crystal & case & method & density of states within about 0.2 eV of the Fermi level [states/eV per atom] \\
\hline
Li2AgPb & (110) film, about 9 Å thick & DFT (PBE) & 0.385 \\